Relaxed structures from a DFT study of Hf on Si's site near the interface of HfO2 on Si(001)

They can include metastable forms and reference structures, such as a clean host or a free molecule. Learned potentials proposed many of the starting structures, and made any amorphous part.

A periodic cell (H4Hf40O90Si103), relaxed in r2SCAN:
237
Lattice="10.8885 0 0 0 10.8885 0 -0.3885 -0.5417 31.6355" pbc="T T T"
O 1.722 9.528 0.02
O 1.193 4.176 0.269
Si 0.401 10.476 0.32
Si 7.722 8.457 0.529
Si 2.421 3.117 0.571
Si 7.45 3.419 0.641
Si 5.362 10.818 0.583
Si 5.814 5.175 0.698
Si 0.012 5.255 0.651
Si 2.549 8.275 0.707
O 6.815 9.906 0.781
Si 9.682 9.309 1.522
Si 1.253 1.358 1.703
Si 6.343 1.715 1.725
Si 9.316 4.097 1.925
Si 3.968 4.247 1.92
Si 1.188 6.829 1.953
Si 6.716 6.882 1.994
Si 3.979 9.538 2.015
Hf 7.803 10.683 2.712
Si 2.546 0.062 3.226
Si 10.688 2.616 3.16
Si 5.152 2.837 3.347
Si 2.58 5.515 3.287
Si 8.058 5.502 3.336
Si 10.705 8.155 3.28
Si 5.305 8.166 3.377
Si 9.261 1.272 4.491
Si 1.177 4.05 4.517
Si 6.637 4.125 4.642
Si 1.17 9.576 4.589
Si 3.875 1.377 4.652
Si 3.897 6.832 4.689
Si 9.387 6.833 4.696
Si 6.657 9.523 4.739
Si 10.66 0.023 5.928
Si 8.011 2.699 5.918
Si 5.253 0.018 5.999
Si 2.506 2.74 5.971
Si 10.758 5.416 5.954
Si 5.268 5.458 6.018
Si 2.518 8.211 5.982
Si 8.005 8.156 6.05
Si 1.142 1.363 7.304
Si 6.64 1.376 7.329
Si 3.89 4.081 7.347
Si 9.356 4.069 7.29
Si 1.193 6.799 7.339
Si 3.889 9.548 7.341
Si 6.633 6.808 7.373
Si 9.364 9.543 7.357
Si 2.518 0.017 8.66
Si 7.983 0.003 8.707
Si 5.266 2.717 8.696
Si 10.702 2.731 8.673
Si 2.55 5.449 8.719
Si 8.012 5.431 8.663
Si 5.251 8.177 8.69
Si 10.708 8.157 8.699
Si 3.872 1.35 10.039
Si 9.356 1.379 10.042
Si 6.65 4.101 10.018
Si 1.202 9.528 10.027
Si 1.17 4.071 10.061
Si 3.928 6.807 10.069
Si 9.347 6.78 10.054
Si 6.598 9.525 10.059
Si 5.213 -0.009 11.408
Si 10.745 0.017 11.368
Si 2.532 2.705 11.423
Si 8.01 2.768 11.378
Si 5.298 5.425 11.406
Si 10.714 5.435 11.433
Si 7.936 8.112 11.39
Si 2.555 8.178 11.396
Si 9.345 9.518 12.612
Si 6.57 1.45 12.651
Si 3.929 4.06 12.749
Si 1.234 6.794 12.75
Si 1.185 1.347 12.818
Si 9.357 4.081 12.818
Si 6.615 6.752 12.835
Si 3.874 9.508 12.817
Si 7.977 0.068 13.827
Si 10.681 8.169 13.979
Si 2.64 5.439 14.118
Si 2.532 -0.009 14.215
Si -0.135 2.747 14.192
Si 5.261 2.718 14.153
Si 7.988 5.389 14.226
Si 5.208 8.105 14.168
Si 6.677 9.613 15.164
Si 9.229 1.34 15.32
Si 9.464 6.78 15.427
Si 1.307 4.111 15.533
Si 1.113 9.436 15.45
Si 3.956 1.321 15.582
Si 6.59 4.037 15.625
Si 3.913 6.744 15.667
Si 8.101 8.352 16.437
Si 10.31 -0.278 16.562
Si 0.333 5.882 16.73
Si 1.972 7.636 16.683
Si 5.55 0.002 16.758
Si 7.674 2.308 16.81
Si 2.907 2.979 16.903
Si 5.141 5.215 17.115
O 9.163 9.497 17.204
O 6.956 7.647 17.312
O 6.627 1.123 17.352
O 4.031 4.026 17.605
O 10.563 0.436 18.027
H 8.371 2.855 18.001
O 4.996 9.897 17.959
H 2.135 8.067 18.089
O -0.017 5.419 18.238
O 2.354 2.345 18.31
O 5.739 5.762 18.542
Hf 5.973 7.999 19.027
Hf 9.204 10.233 19.31
Hf 0.975 1.392 19.448
O 7.716 8.964 19.385
O 1.665 10.297 19.52
O 3.907 7.897 19.554
Hf 3.669 9.999 19.686
O 10.555 2.833 19.777
O 8.558 6.136 19.819
O 8.063 0.903 19.888
O 4.297 1.068 19.921
O 5.955 3.01 20.017
Hf 10.099 4.849 19.963
Hf 3.907 3.178 20.129
O 10.116 8.739 20.275
O 2.465 4.563 20.444
Hf 6.824 4.957 20.428
O 8.486 3.765 20.648
O 5.493 9.745 20.602
O 10.473 0.372 20.782
Hf 6.218 0.946 20.759
O 6.516 7.135 20.753
O 4.802 5.067 21.014
O 2.054 1.962 21.057
Hf 3.318 6.621 21.098
Hf 8.394 7.84 21.159
Hf 9.198 2.006 21.381
O 0.35 5.261 21.527
O 1.508 7.638 21.533
Hf 0.847 9.572 21.453
O 2.936 10.061 21.617
O 7.674 9.845 21.849
O 7.304 1.942 22.196
O 4.002 2.901 22.178
Hf 1.67 3.799 22.261
O 4.413 7.663 22.297
O 9.142 6.313 22.386
O 6.891 4.899 22.481
O 5.236 0.479 22.616
O -0.228 2.825 22.554
Hf 3.203 0.871 22.699
Hf 5.724 9.093 22.696
O 10.186 8.706 22.82
O 3.01 5.459 22.882
Hf 0.166 6.747 22.967
Hf 4.977 4.537 23.153
O 7.428 7.93 23.234
O 1.052 -0.258 23.254
O 9.215 0.769 23.408
O 2.049 2.249 23.669
Hf 8.634 9.739 23.696
O 0.867 5.032 24.048
Hf 7.861 5.969 23.996
Hf 0.213 1.485 24.079
Hf 6.814 1.464 24.117
O 1.636 7.739 24.29
O 6.701 10.343 24.345
O 5.803 3.158 24.362
O 3.312 -0.226 24.468
O 5.761 5.942 24.485
O 4.985 8.583 24.7
O 9.946 6.626 24.814
Hf 2.597 6.022 24.92
O 3.639 4.281 24.988
O 8.547 4.387 25.249
Hf 1.649 9.589 25.215
O 0.283 2.865 25.541
O 5.233 1.255 25.672
O 8.837 9.599 25.693
O 0.752 0.416 25.778
O 8.008 1.511 25.791
Hf 10.541 4.802 25.772
O 7.681 7.025 25.807
Hf 4.754 10.235 25.878
Hf 5.702 7.226 26.018
Hf 4.437 3.009 26.211
O 3.7 6.838 26.426
O 1.445 5.681 26.547
Hf 9.435 7.755 26.542
O 0.341 8.737 26.634
O 3.03 9.502 26.76
Hf 7.867 3.254 26.941
O 5.961 4.065 26.915
O 6.211 9.15 26.99
Hf 8.049 -0.165 27.327
Hf 0.544 1.823 27.347
O 2.652 2.646 27.315
O 9.854 3.396 27.397
O 9.946 5.996 27.522
O 9.857 0.507 27.836
O 4.532 0.231 28.017
O 6.181 6.662 28.043
O 7.161 1.641 28.092
Hf 2.488 6.676 28.122
O 8.962 8.881 28.189
O 1.476 0.208 28.517
O 3.781 5.186 28.537
Hf -0.052 9.701 28.636
O 7.846 4.299 28.77
Hf 3.088 9.897 28.807
Hf 5.883 4.827 28.914
O 1.591 8.427 28.924
O 4.852 2.897 29.039
Hf 10.28 4.652 29.032
O 4.188 8.187 29.018
Hf 6.177 8.427 29.016
O 0.663 2.967 29.067
Hf 2.652 3.553 29.145
O 1.355 5.356 29.206
O 6.973 10.323 29.163
Hf 5.705 1.077 29.335
O 10.332 10.235 30.481
O 4.57 -0.397 30.613
O 7.082 7.623 30.602
O 2.793 2.378 30.782
H 7.312 2.483 30.827
O 5.295 5.118 30.793
O 9.832 5.178 30.888
H 2.866 6.982 31.265

A periodic cell (H4Hf40O90Si103, charge +1, net moment 1 μB), relaxed in r2SCAN:
237
Lattice="10.8885 0 0 0 10.8885 0 -0.3885 -0.5417 31.6355" pbc="T T T"
O 1.512 9.398 0.088
O 1.158 4.105 0.293
Si 7.577 8.3 0.301
Si 0.225 10.389 0.342
Si 5.227 10.61 0.336
Si 2.386 3.049 0.553
Si 7.394 3.166 0.713
Si 5.797 4.997 0.726
Si 10.836 5.142 0.659
Si 2.433 8.174 0.678
Si 9.401 9.269 1.491
Si 1.204 1.269 1.688
Si 6.214 1.382 1.665
Si 3.935 4.141 1.929
Si 6.677 6.8 1.907
Si 3.925 9.447 1.921
Si 9.269 3.972 1.958
Si 1.12 6.737 1.953
Hf 8.408 0.482 2.655
Si 2.559 0.014 3.182
Si 10.72 2.581 3.215
Si 10.638 8.157 3.195
Si 5.17 2.711 3.288
Si 2.603 5.501 3.274
Si 8.054 5.481 3.297
Si 5.387 8.217 3.278
Si 6.872 9.755 4.369
Si 1.208 4.052 4.537
Si 1.165 9.539 4.525
Si 3.882 1.325 4.631
Si 6.639 4.08 4.575
Si 3.969 6.868 4.611
Si 9.377 6.836 4.652
Si 9.42 1.367 4.822
Si 5.374 -0.011 5.864
Si 10.767 5.442 5.931
Si 2.555 8.204 5.922
Si 7.996 8.277 5.883
Si 10.798 -0.031 6.028
Si 2.547 2.723 5.959
Si 8.012 2.792 6.006
Si 5.293 5.458 5.953
Si 3.968 9.557 7.241
Si 1.233 1.37 7.344
Si 6.649 1.365 7.301
Si 3.925 4.092 7.307
Si 9.393 4.139 7.321
Si 1.231 6.809 7.299
Si 6.673 6.871 7.251
Si 9.373 9.519 7.33
Si 2.626 0.015 8.644
Si 8.034 5.521 8.634
Si 5.281 8.178 8.632
Si 8.011 0.009 8.683
Si 5.294 2.729 8.672
Si 10.736 2.743 8.666
Si 2.576 5.451 8.689
Si 10.741 8.157 8.677
Si 3.926 1.367 10.034
Si 9.383 1.388 10.015
Si 1.204 4.083 10.044
Si 6.68 4.138 9.966
Si 3.958 6.817 10.023
Si 1.249 9.541 9.979
Si 6.622 9.526 10.02
Si 9.382 6.809 10.05
Si -0.105 0.028 11.339
Si 8.034 2.795 11.346
Si 5.256 -0.003 11.402
Si 2.563 2.713 11.416
Si 5.322 5.439 11.382
Si 10.74 5.444 11.425
Si 7.963 8.137 11.385
Si 2.584 8.184 11.369
Si 6.606 1.467 12.628
Si 9.382 9.536 12.593
Si 3.96 4.072 12.728
Si 1.266 6.802 12.728
Si 1.209 1.355 12.799
Si 9.38 4.091 12.798
Si 6.641 6.763 12.811
Si 3.898 9.517 12.79
Si 8.013 0.086 13.832
Si 10.707 8.179 13.972
Si 5.292 2.728 14.145
Si 2.665 5.446 14.114
Si 2.554 -0.005 14.203
Si -0.117 2.753 14.181
Si 8.005 5.397 14.219
Si 5.228 8.114 14.155
Si 6.685 9.631 15.143
Si 9.253 1.36 15.326
Si 9.477 6.794 15.41
Si 1.133 9.447 15.443
Si 1.316 4.122 15.511
Si 3.974 1.335 15.553
Si 6.609 4.05 15.618
Si 3.934 6.758 15.653
Si 8.105 8.367 16.447
Si 10.328 -0.267 16.57
Si 0.345 5.895 16.736
Si 1.994 7.65 16.679
Si 5.557 0.009 16.763
Si 7.69 2.323 16.819
Si 2.911 2.984 16.899
Si 5.149 5.226 17.115
O 9.175 9.504 17.19
O 6.639 1.133 17.328
O 6.956 7.665 17.305
O 4.031 4.042 17.555
O 4.994 9.905 17.944
O 10.579 0.436 18.03
H 8.377 2.865 18.014
H 2.174 8.082 18.081
O -0.008 5.424 18.233
O 2.345 2.328 18.275
O 5.74 5.768 18.537
Hf 5.975 7.999 19.052
Hf 9.224 10.233 19.32
O 7.727 8.969 19.388
Hf 0.993 1.401 19.468
O 1.665 10.294 19.526
O 3.908 7.886 19.564
Hf 3.668 9.996 19.7
O 10.569 2.839 19.774
O 8.57 6.14 19.83
O 8.076 0.899 19.875
O 4.323 1.058 19.917
O 5.975 3.01 20.016
Hf 10.109 4.855 19.978
Hf 3.942 3.167 20.214
O 10.119 8.738 20.296
Hf 6.832 4.949 20.45
O 2.479 4.551 20.475
O 5.497 9.719 20.594
O 8.504 3.77 20.663
O 10.482 0.377 20.782
Hf 6.238 0.897 20.766
O 6.521 7.126 20.754
O 4.814 5.052 21.046
O 2.085 1.966 21.066
Hf 3.328 6.608 21.131
Hf 8.393 7.845 21.175
Hf 9.201 2.003 21.388
O 0.352 5.273 21.541
Hf 0.855 9.571 21.47
O 1.519 7.639 21.566
O 2.947 10.061 21.621
O 7.645 9.877 21.865
O 7.301 1.932 22.181
O 4.052 2.867 22.233
Hf 1.66 3.806 22.285
O 4.417 7.663 22.31
O 9.142 6.334 22.402
O 6.904 4.923 22.49
O 5.239 0.452 22.624
O -0.228 2.825 22.552
Hf 3.197 0.858 22.738
Hf 5.708 9.097 22.735
O 10.185 8.727 22.845
O 3.031 5.429 22.924
Hf 0.165 6.759 22.998
O 1.066 -0.247 23.247
Hf 5.014 4.52 23.217
O 7.426 7.952 23.24
O 9.216 0.77 23.398
O 2.039 2.255 23.675
Hf 8.621 9.751 23.716
Hf 7.848 5.99 24.012
Hf 0.207 1.48 24.085
Hf 6.785 1.478 24.099
O 0.862 5.031 24.059
O 1.637 7.718 24.328
O 5.97 3.232 24.4
O 6.673 10.343 24.405
O 3.293 -0.257 24.472
O 5.739 5.977 24.495
O 4.967 8.58 24.721
O 9.935 6.642 24.832
Hf 2.61 5.984 24.951
O 3.667 4.235 25.076
O 8.548 4.406 25.229
Hf 1.64 9.569 25.242
O 0.253 2.86 25.538
O 5.127 1.314 25.581
O 8.834 9.604 25.706
O 0.721 0.401 25.783
O 7.986 1.497 25.774
Hf 10.526 4.802 25.776
O 7.655 7.032 25.825
Hf 4.764 10.254 25.871
Hf 5.675 7.241 26.065
Hf 4.389 2.983 26.383
O 3.675 6.817 26.47
O 1.423 5.662 26.56
Hf 9.403 7.754 26.566
O 0.324 8.722 26.685
O 3.033 9.467 26.746
Hf 7.817 3.261 26.866
O 5.952 4.139 26.907
O 6.199 9.162 27.039
Hf 8.005 -0.166 27.322
O 2.525 2.68 27.337
Hf 0.487 1.821 27.353
O 9.798 3.382 27.369
O 9.9 5.987 27.52
O 4.483 0.283 27.913
O 9.809 0.5 27.853
O 7.083 1.659 28.035
Hf 2.407 6.67 28.137
O 6.121 6.683 28.063
O 8.906 8.893 28.206
O 1.435 0.208 28.515
Hf -0.078 9.708 28.646
O 3.712 5.242 28.656
O 4.742 2.913 28.799
O 7.839 4.289 28.752
Hf 3.083 9.901 28.781
Hf 5.88 4.859 28.886
Hf 10.136 4.622 29.027
O 1.593 8.443 28.966
O 0.557 2.963 29.096
O 4.251 8.275 29.114
Hf 6.245 8.426 29.128
Hf 2.535 3.595 29.157
O 1.242 5.358 29.199
O 6.895 10.378 29.193
Hf 5.612 1.113 29.261
O 7.356 7.257 30.41
O 4.293 -0.213 30.524
O 10.252 10.224 30.492
O 2.776 2.406 30.768
O 5.336 4.859 30.804
H 7.329 2.35 30.887
O 9.75 5.077 30.927
H 2.739 6.927 31.199
O 6.01 8.952 31.533

A periodic cell (H4Hf40O90Si103, charge +1, net moment 1 μB), relaxed in r2SCAN:
237
Lattice="10.8885 0 0 0 10.8885 0 -0.3885 -0.5417 31.6355" pbc="T T T"
O 1.473 9.423 0.097
O 1.167 4.161 0.288
Si 0.223 10.464 0.345
Si 7.637 8.433 0.363
Si 5.316 10.719 0.375
Si 2.389 3.094 0.524
Si 10.851 5.217 0.637
Si 7.429 3.268 0.68
Si 5.84 5.069 0.69
Si 2.436 8.233 0.676
Si 9.398 9.457 1.593
Si 1.242 1.323 1.66
Si 6.524 1.381 1.689
Si 9.295 4.037 1.911
Si 3.929 4.238 1.866
Si 1.107 6.805 1.95
Si 6.714 6.85 1.901
Si 3.951 9.508 1.892
Si 10.734 2.616 3.124
Si 2.55 0.017 3.161
Si 5.115 2.756 3.188
Si 5.268 8.119 3.25
Si 10.594 8.206 3.206
Si 2.547 5.498 3.276
Si 8.064 5.492 3.279
Hf 6.915 1.083 4.234
Si 9.462 1.25 4.531
Si 1.198 4.016 4.508
Si 6.711 9.424 4.532
Si 1.163 9.537 4.528
Si 3.872 1.318 4.617
Si 6.635 4.09 4.565
Si 3.911 6.803 4.629
Si 9.387 6.816 4.661
Si 10.784 5.413 5.913
Si 2.514 8.164 5.921
Si 10.745 -0.033 5.978
Si 2.538 2.711 5.955
Si 8.086 2.76 5.977
Si 5.262 5.412 5.968
Si 7.997 8.14 5.997
Si 5.241 10.781 5.997
Si 1.201 1.337 7.316
Si 6.653 1.332 7.312
Si 3.903 4.058 7.328
Si 9.427 4.115 7.33
Si 1.209 6.777 7.322
Si 6.642 6.772 7.318
Si 3.861 9.463 7.344
Si 9.369 9.499 7.332
Si 2.553 -0.01 8.672
Si 8.008 -0.034 8.69
Si 5.277 2.694 8.671
Si 10.737 2.697 8.672
Si 2.562 5.424 8.702
Si 8.015 5.435 8.662
Si 5.27 8.122 8.67
Si 10.719 8.128 8.682
Si 3.906 1.323 10.038
Si 9.371 1.354 10.03
Si 6.668 4.073 10
Si 1.212 9.498 10.016
Si 6.609 9.493 10.038
Si 1.191 4.052 10.058
Si 3.938 6.775 10.061
Si 9.365 6.764 10.054
Si -0.129 -0.007 11.357
Si 5.239 -0.038 11.403
Si 2.554 2.681 11.414
Si 8.026 2.745 11.366
Si 5.311 5.395 11.395
Si 10.728 5.412 11.428
Si 7.95 8.094 11.383
Si 2.568 8.151 11.387
Si 6.59 1.427 12.645
Si 9.358 9.499 12.607
Si 3.944 4.037 12.745
Si 1.246 6.772 12.745
Si 1.2 1.325 12.807
Si 9.37 4.06 12.811
Si 6.628 6.728 12.822
Si 3.888 9.485 12.806
Si 7.992 0.048 13.828
Si 10.692 8.15 13.973
Si 5.277 2.696 14.147
Si 2.651 5.418 14.111
Si 2.547 -0.03 14.205
Si -0.121 2.727 14.181
Si 8 5.369 14.22
Si 5.222 8.083 14.156
Si 6.685 9.594 15.161
Si 9.244 1.325 15.315
Si 9.471 6.766 15.423
Si 1.124 9.42 15.442
Si 1.314 4.094 15.524
Si 3.966 1.306 15.572
Si 6.599 4.023 15.62
Si 3.925 6.727 15.654
Si 8.11 8.339 16.443
Si 10.326 10.6 16.564
Si 0.341 5.867 16.726
Si 1.985 7.621 16.672
Si 5.553 -0.015 16.755
Si 7.685 2.293 16.804
Si 2.91 2.962 16.896
Si 5.143 5.203 17.112
O 9.179 9.483 17.196
O 6.638 1.106 17.331
O 6.965 7.643 17.32
O 4.029 4.018 17.567
O 10.578 0.43 18.02
H 8.384 2.838 17.993
O 4.994 9.888 17.953
H 2.161 8.054 18.075
O -0.015 5.413 18.23
O 2.345 2.32 18.284
O 5.73 5.756 18.535
Hf 5.966 8 19.036
Hf 9.218 10.233 19.308
O 7.711 8.98 19.39
Hf 0.985 1.398 19.462
O 1.661 10.293 19.528
O 3.9 7.887 19.563
Hf 3.664 9.998 19.697
O 10.564 2.84 19.778
O 8.565 6.148 19.828
O 8.075 0.904 19.873
O 4.319 1.059 19.919
O 5.967 3.013 20.012
Hf 10.102 4.858 19.97
Hf 3.934 3.167 20.195
O 10.11 8.741 20.289
Hf 6.822 4.954 20.436
O 2.473 4.554 20.47
O 5.483 9.723 20.605
O 8.494 3.775 20.653
O 6.511 7.13 20.745
O 10.476 0.377 20.779
Hf 6.236 0.898 20.76
O 4.808 5.058 21.041
O 2.079 1.967 21.064
Hf 3.325 6.614 21.122
Hf 8.382 7.849 21.161
Hf 9.198 2.009 21.378
O 0.345 5.278 21.535
Hf 0.849 9.577 21.466
O 1.513 7.645 21.563
O 2.941 10.069 21.623
O 7.627 9.895 21.865
O 7.295 1.945 22.173
O 4.046 2.876 22.227
Hf 1.656 3.809 22.274
O 4.409 7.668 22.313
O 9.133 6.343 22.397
O 6.895 4.935 22.485
O 5.238 0.465 22.628
O -0.231 2.829 22.55
Hf 3.195 0.869 22.73
Hf 5.697 9.107 22.731
O 10.175 8.734 22.834
O 3.028 5.436 22.916
Hf 0.155 6.767 22.985
Hf 5.009 4.529 23.206
O 7.416 7.964 23.232
O 1.06 -0.249 23.255
O 9.212 0.779 23.387
O 2.036 2.258 23.673
Hf 8.616 9.762 23.701
O 0.859 5.043 24.048
Hf 7.834 6.008 24
Hf 0.204 1.482 24.078
Hf 6.778 1.49 24.083
O 1.631 7.733 24.327
O 5.97 3.249 24.404
O 6.674 10.357 24.413
O 3.296 -0.253 24.474
O 5.724 5.993 24.496
O 4.968 8.591 24.731
O 9.93 6.657 24.824
Hf 2.611 6 24.929
O 3.656 4.245 25.063
O 8.542 4.42 25.205
Hf 1.653 9.583 25.243
O 0.247 2.865 25.532
O 5.123 1.33 25.568
O 8.86 9.621 25.692
O 0.725 0.405 25.786
O 7.991 1.517 25.756
Hf 10.515 4.808 25.753
O 7.649 7.045 25.824
Hf 4.778 10.272 25.872
Hf 5.672 7.257 26.071
Hf 4.387 3.001 26.364
O 1.41 5.664 26.533
O 3.662 6.833 26.467
Hf 9.401 7.772 26.553
O 0.343 8.712 26.71
Hf 7.801 3.289 26.837
O 3.051 9.482 26.763
O 5.936 4.182 26.888
O 6.229 9.201 27.034
Hf 8.009 -0.134 27.295
Hf 0.484 1.831 27.347
O 2.522 2.699 27.323
O 9.776 3.388 27.353
O 9.894 5.996 27.501
O 9.818 0.505 27.848
O 4.487 0.326 27.912
O 7.083 1.699 28.004
Hf 2.341 6.675 28.094
O 6.13 6.728 28.086
O 8.895 8.904 28.199
O 1.439 0.223 28.526
O 3.681 5.29 28.646
Hf -0.065 9.722 28.645
O 7.823 4.325 28.739
O 4.738 2.96 28.794
Hf 3.118 9.924 28.788
Hf 5.86 4.895 28.861
Hf 10.103 4.634 29.005
O 1.638 8.459 28.976
O 0.544 2.982 29.082
Hf 2.521 3.628 29.129
Hf 6.353 8.478 29.142
O 6.927 -0.446 29.186
Hf 5.621 1.16 29.248
O 1.211 5.375 29.176
O 4.372 8.421 29.209
O 7.475 7.381 30.484
O 10.239 10.24 30.486
O 4.358 -0.069 30.592
O 2.779 2.455 30.746
H 7.279 2.412 30.844
O 5.329 4.966 30.784
O 9.758 5.132 30.904
H 2.717 6.961 31.2
O 6.062 9.038 31.571

A periodic cell (H4Hf40O90Si103, charge +1, net moment 1 μB), relaxed in r2SCAN:
237
Lattice="10.8885 0 0 0 10.8885 0 -0.3885 -0.5417 31.6355" pbc="T T T"
O 1.271 4.23 0.272
Si 0.482 10.455 0.288
Si 2.444 3.109 0.577
Si 0.052 5.279 0.632
Si 7.806 8.434 0.567
Si 7.546 3.385 0.743
Si 5.889 5.11 0.713
Si 2.676 8.339 0.659
Si 5.637 0.086 0.798
O 7.033 9.949 0.893
Si 9.878 9.119 1.503
Si 1.279 1.354 1.7
Si 4.032 4.203 1.925
Si 1.272 6.884 1.896
Si 9.404 4.131 1.971
Si 6.75 6.864 1.99
Si 4.1 9.597 1.988
Si 6.58 1.787 2.103
Hf 8.072 10.649 2.726
Si 2.625 0.083 3.209
Si 10.75 2.628 3.185
Si 2.639 5.518 3.276
Si 8.114 5.528 3.358
Si 10.826 8.138 3.376
Si 5.355 8.175 3.365
Si 5.192 2.91 3.503
Si 9.333 1.31 4.542
Si 1.237 4.065 4.53
Si 1.268 9.617 4.618
Si 3.908 1.385 4.698
Si 6.7 4.204 4.726
Si 9.441 6.834 4.736
Si 3.944 6.85 4.686
Si 6.731 9.547 4.689
Si 5.324 0.024 5.994
Si 10.734 0.047 5.961
Si 8.06 2.725 5.958
Si 2.549 2.761 6.004
Si 10.812 5.416 5.98
Si 2.582 8.224 6.003
Si 5.309 5.516 6.067
Si 8.057 8.195 6.052
Si 1.192 1.389 7.341
Si 6.685 1.387 7.343
Si 9.409 4.085 7.322
Si 3.936 4.105 7.368
Si 1.241 6.816 7.352
Si 6.683 6.86 7.399
Si 3.959 9.56 7.35
Si 9.418 9.566 7.369
Si 2.576 0.028 8.669
Si 8.025 0.015 8.721
Si 5.306 2.728 8.708
Si 10.742 2.742 8.706
Si 2.587 5.463 8.737
Si 8.053 5.454 8.674
Si 5.297 8.202 8.722
Si 10.749 8.169 8.71
Si 6.686 4.118 10.022
Si 1.243 9.542 10.029
Si 3.911 1.365 10.052
Si 9.388 1.39 10.059
Si 1.206 4.088 10.081
Si 3.964 6.821 10.082
Si 9.384 6.797 10.067
Si 6.639 9.547 10.082
Si -0.112 0.023 11.372
Si 5.243 0.004 11.424
Si 2.562 2.713 11.435
Si 8.035 2.779 11.386
Si 5.326 5.431 11.414
Si 10.74 5.444 11.445
Si 7.966 8.12 11.403
Si 2.582 8.186 11.403
Si 9.373 9.527 12.616
Si 6.591 1.465 12.66
Si 1.206 1.354 12.822
Si 3.955 4.067 12.757
Si 9.378 4.089 12.824
Si 1.258 6.803 12.755
Si 6.638 6.757 12.841
Si 3.896 9.516 12.821
Si 7.992 0.071 13.826
Si 10.697 8.172 13.98
Si 2.656 5.441 14.121
Si 2.547 -0.007 14.215
Si -0.123 2.748 14.194
Si 5.277 2.721 14.163
Si 8 5.385 14.232
Si 5.221 8.104 14.167
Si 6.683 9.616 15.158
Si 9.234 1.345 15.319
Si 9.473 6.781 15.42
Si 1.127 9.439 15.446
Si 1.315 4.112 15.529
Si 3.963 1.323 15.581
Si 6.601 4.035 15.634
Si 3.923 6.747 15.666
Si 8.098 8.342 16.427
Si 10.313 -0.283 16.544
Si 0.338 5.884 16.721
Si 1.978 7.638 16.678
Si 5.546 -0.007 16.754
Si 7.675 2.298 16.817
Si 2.903 2.974 16.901
Si 5.135 5.208 17.108
O 9.167 9.487 17.187
O 6.953 7.641 17.305
O 6.626 1.11 17.351
O 4.022 4.024 17.599
O 4.98 9.881 17.947
O 10.554 0.434 18.008
H 8.373 2.84 18.009
H 2.13 8.072 18.083
O -0.024 5.42 18.225
O 2.349 2.332 18.304
O 5.73 5.758 18.535
Hf 5.947 7.986 19.013
Hf 9.196 10.211 19.275
Hf 0.956 1.374 19.429
O 7.689 8.961 19.38
O 3.873 7.855 19.542
O 1.628 10.268 19.5
Hf 3.629 9.961 19.661
O 8.045 0.871 19.849
O 10.54 2.819 19.76
O 8.528 6.134 19.801
O 4.269 1.029 19.91
Hf 10.064 4.838 19.931
O 5.925 2.984 19.975
Hf 3.888 3.142 20.122
O 10.089 8.711 20.249
O 2.429 4.522 20.441
Hf 6.783 4.939 20.394
O 8.451 3.75 20.6
O 5.445 9.699 20.58
Hf 6.198 0.886 20.718
O 6.481 7.129 20.745
O 10.448 0.351 20.759
O 2.035 1.931 21.042
O 4.766 5.028 20.996
Hf 3.281 6.57 21.079
Hf 8.364 7.821 21.136
Hf 9.164 1.991 21.332
Hf 0.811 9.534 21.424
O 0.302 5.236 21.504
O 1.467 7.603 21.534
O 2.897 10.04 21.597
O 7.586 9.85 21.853
O 7.267 1.924 22.123
O 4.005 2.842 22.177
Hf 1.612 3.759 22.233
O 4.357 7.625 22.275
O 6.848 4.912 22.441
O 9.084 6.291 22.369
O -0.276 2.785 22.532
O 5.221 0.445 22.597
Hf 3.184 0.853 22.669
Hf 5.66 9.047 22.673
O 10.106 8.674 22.787
O 2.988 5.378 22.884
Hf 0.107 6.713 22.952
O 0.98 -0.343 23.25
Hf 4.974 4.468 23.159
O 7.373 7.923 23.234
O 9.146 0.744 23.38
O 1.992 2.197 23.633
Hf 8.572 9.714 23.673
Hf 0.162 1.427 24.044
Hf 6.768 1.46 24.03
O 0.806 4.981 24.009
Hf 7.775 5.963 23.966
O 5.983 3.213 24.328
O 1.584 7.657 24.294
O 3.255 -0.277 24.421
O 6.607 10.328 24.405
O 5.652 5.943 24.455
O 4.912 8.536 24.671
O 9.869 6.596 24.79
Hf 2.565 5.909 24.88
O 3.612 4.155 25.049
Hf 1.599 9.533 25.148
O 8.482 4.366 25.161
O 0.195 2.8 25.504
O 5.093 1.324 25.565
O 7.95 1.481 25.736
Hf 10.443 4.732 25.711
O 8.795 9.557 25.664
O 0.692 0.353 25.758
O 7.575 6.961 25.83
Hf 4.775 10.245 25.773
Hf 5.589 7.199 26.023
Hf 4.3 2.938 26.405
O 3.588 6.745 26.449
O 1.346 5.535 26.474
Hf 9.347 7.704 26.507
O 0.286 8.664 26.638
O 3.044 9.389 26.651
Hf 7.722 3.268 26.808
O 5.855 4.145 26.859
O 6.151 9.153 26.959
Hf 7.971 -0.133 27.23
Hf 0.425 1.774 27.32
O 2.441 2.63 27.347
O 9.709 3.325 27.321
O 9.862 5.934 27.474
O 9.78 0.423 27.828
O 4.424 0.293 27.941
O 7.084 1.7 27.997
Hf 2.202 6.516 28.028
O 5.975 6.705 28.084
O 8.856 8.804 28.177
O 1.388 0.137 28.48
Hf -0.133 9.631 28.597
Hf 3.021 9.821 28.581
O 7.757 4.333 28.706
O 3.585 5.21 28.664
O 4.69 2.914 28.785
Hf 5.757 4.846 28.851
O 1.607 8.323 28.856
Hf 10.01 4.556 28.992
Hf 6.333 8.485 29.024
O 6.958 -0.471 29.069
O 0.451 2.882 29.086
Hf 2.428 3.53 29.173
O 1.119 5.261 29.161
Hf 5.625 1.114 29.254
O 4.447 8.705 29.437
O 10.31 10.125 30.479
O 7.224 7.672 30.633
O 2.764 2.362 30.764
O 5.364 4.973 30.79
O 9.772 5.11 30.899
O 5.001 0.18 30.97
H 7.345 2.328 30.962
H 2.964 6.999 31.235
O 1.454 9.041 31.593
